Simulation summary

Calculations on Sn2ZrS3Te3 (P3m1) with HSE06 hybrid DFT yield a calculated band gap of 0.00 eV.
With r2SCAN meta-GGA, we obtain for MgZrPd2 (P4/mmm) a formation energy of -0.67 eV per atom.
Calculations on Ti2SiGeO8 (Pmma) with r2SCAN meta-GGA yield a hole mass (harmonic mean over directions) of 1.751 m_e.
With r2SCAN meta-GGA, we obtain for the Ta-Mo-Co compound TaMoCo6 (P-6m2) a density of 11.47 g/cm³, a mean distance to the nearest neighbour of 2.459 Å, a lattice constant a of 5.085 Å, a lattice constant c of 4.077 Å and a mean distance from the Ta site to its 12 nearest neighbours of 2.552 Å.
With GGA-PBEsol, we obtain for the Pd-Ag-Sn-Bi compound Pd3Ag6Sn2Bi (P3m1) a formation energy of -0.14 eV per atom.
Calculations on La3Y2AlO9 (P3m1) with MACE-MPA-0+D3(BJ) (machine-learned potential) yield a lowest optical phonon at the zone centre (negative if imaginary) of -213.9 cm⁻¹.
Calculations on the Ti-Ta-Co-Al compound Ti2Ta2CoAl7 (Imm2) (-0.5% (001) biaxial strain) with GGA-PBEsol yield a density of states within about 0.4 eV of the Fermi level of 0.590 states/eV per atom, a spin polarisation near the Fermi level of -1.98 %, a largest spin moment on one atom of 0.447 μB, an energy relative to the unstrained cell of 0.608 meV/atom and a mean in-plane stress, positive in tension of -1.235 GPa.
With TASK, we obtain for the magnesium cadmium tin sulfide Mg4CdSnS6 (P2/m) (using the Mg4CdZnS6 cell parameters) a hole mass (harmonic mean over directions) of 0.611 m_e.
Calculations on the Ta-V-Mn compound Ta4VMn5 (P4/mmm) with PET-OMat-S (machine-learned potential) yield a shear modulus (Hill average) of 103.0 GPa, a Young's modulus (Hill average) of 268.3 GPa, an elastic constant C11 of 427.4 GPa, an elastic constant C12 of 123.5 GPa, an elastic constant C13 of 126.9 GPa and an elastic constant C33 of 428.6 GPa.
With HSE03, we obtain for the Ti-V-Mn compound TiVMn4 (P-3m1) (using the TiNbMn4 cell parameters) a density of states within about 0.4 eV of the Fermi level of 1.026 states/eV per atom.
Calculations on Ca4Sn2S3O5 (Pm) with r2SCAN meta-GGA yield a calculated band gap of 1.23 eV.
With HSE06 hybrid DFT, we obtain for the manganese niobium vanadium oxide Mn2NbVO8 (P2/m) a calculated band gap of 0.00 eV.
Calculations on the tantalum chromium tungsten nitride Ta4CrW3N4 (I4mm) ((001) plane strained biaxially by +3%, remaining dimensions unchanged) with PBEsol+DMFT yield a largest lasting moment of a d shell in the paramagnet of 0.151 μB, a largest instantaneous moment of a d shell of 1.865 μB and a mass enhancement of the quasiparticles of 1.060.
Calculations on the Ta-W-Co compound TaW6Co (P4/mmm) (using the TaW6Mo cell parameters) with BLYP yield a density of states within about 0.2 eV of the Fermi level of 0.738 states/eV per atom, a spin polarisation near the Fermi level of -16.34 % and a largest spin moment on one atom of 1.278 μB.
With HSE06 hybrid DFT, we obtain for Sc2Se2Te (Immm) (-1% (001) biaxial strain) a lattice constant a of 3.930 Å, a lattice constant b of 5.312 Å, a lattice constant c of 12.76 Å, a density of 4.679 g/cm³, a mean distance to the nearest neighbour of 2.717 Å and a shortest distance from Te to its first shell of neighbours of 2.897 Å.
Calculations on Al3Ga3S6TeSe2 (Cm) ((001) plane strained biaxially by +3%, remaining dimensions unchanged) with HSE06 hybrid DFT yield a calculated band gap of 1.50 eV.
With HSE06 hybrid DFT, we obtain for the sodium lithium rhodium sulfide NaLi2Rh3S6 (R-3) (remark: doubtful) an electron effective mass of 0.56 electron masses.
Calculations on the Ca-Au-Ga compound CaAuGa6 (P4/mmm) (at a pressure of 5 GPa) with BEEF-vdW yield a density of states within about 0.2 eV of the Fermi level of 0.292 states/eV per atom.
Calculations on the lead yttrium telluride Pb3YTe4 (Cmmm) with HSEsol yield a calculated band gap of 0.00 eV.
With r2SCAN meta-GGA, we obtain for the Mo-Rh-Cu compound Mo2RhCu5 (Amm2) a density of states within about 0.2 eV of the Fermi level of 0.720 states/eV per atom.
With WC, we obtain for Ti4AlC2Te (P-6m2) (on the lattice of Ti4AlC2Se) a density of states within about 0.2 eV of the Fermi level of 0.301 states/eV per atom.
With HSE06+BSE, we obtain for LiNbO3-type ZnGeO3 (R3c) ((11-20) plane strained biaxially by -2.4%, remaining dimensions unchanged) a reflectance at 589 nm of 11.51 % and a refractive index at 589 nm of 2.027.
With MACE-MPA-0 (machine-learned potential), we obtain for Bi2PS2 (C2/m) a shear modulus (Hill average) of 10.51 GPa, a Young's modulus (Hill average) of 27.26 GPa, a Poisson's ratio (Hill average) of 0.296, a longitudinal speed of sound in a polycrystal of 2.366 km/s, a transverse speed of sound in a polycrystal of 1.272 km/s and an elastic Debye temperature of 142.3 K.
With HSE06 hybrid DFT, we obtain for the chromium boride Cr5B3 (I4/mcm) (-0.75% (001) biaxial strain) a density of states within about 0.4 eV of the Fermi level of 0.517 states/eV per atom, an energy relative to the unstrained cell of 2.193 meV/atom and a mean in-plane stress, positive in tension of -5.364 GPa.
With PET-OMAD-S (machine-learned potential), we obtain for Cd2Be2SSe3 (P3m1) (remark: without LO-TO splitting) a highest zone-center phonon of 587 cm⁻¹.
Calculations on the Fe-Ga compound Fe5Ga (P4/mmm) with AM05 yield a calculated band gap of 0.00 eV.
Calculations on the Hf-Pd-Ag-Au compound Hf4Pd2AgAu5 (I4mm) (I4mm-type order, 40% pairs of dissimilar atoms) with GGA-PBEsol yield a density of states within about 0.4 eV of the Fermi level of 0.328 states/eV per atom.
With GW (G0W0 from PBEsol), we obtain for ordered GaSe0.5S0.5 (Cm) (remark: doubtful: the step to a band edge, which was taken from another method's bands, may not hold here) a calculated band gap of 2.06 eV.
With SOGGA11, we obtain for the platinum germanide Pt3Ge (Imma) (remark: doubtful: the average over energy may be far from the value at the Fermi level itself, and can even change the other way) a density of states within about 0.4 eV of the Fermi level of 0.322 states/eV per atom.
Calculations on the gadolinium lanthanum oxide GdLaO3 (P63/mmc) with GGA-PBEsol yield a largest spin moment on one atom of 6.771 μB.
Calculations on the beryllium mercury sulfide Be3HgS4 (P-43m) with SCAN yield an electron effective mass of 0.22 electron masses.
With LDA (VWN), we obtain for the U-Ga compound UGa (Cmmm) (relaxed from Cmmm) a density of states within about 0.4 eV of the Fermi level of 2.141 states/eV per atom.